The recoil ejection of Mo from the surface of clean Mo(110) surface after addition of 4.8 N/nm² (outward normal kick of 10.45 eV, Mo site with 10 Mo-Mo and 2 Mo-N bonds to the surface, 0.94 Å down from the uppermost atom, 0.84 nm² surface cell at 0 K, one trajectory) was studied in r2SCAN molecular dynamics, where its upward displacement of the Mo atom at 13.08 fs equals 0.58 Å, its upward displacement of the Mo atom at 23.96 fs equals 1.03 Å, its upward displacement of the Mo atom at 37.92 fs equals 1.57 Å, its upward displacement of the Mo atom at 50.6 fs equals 2.01 Å, its upward displacement of the Mo atom at 67.28 fs equals 2.53 Å and its upward displacement of the Mo atom at 86.92 fs equals 3.05 Å.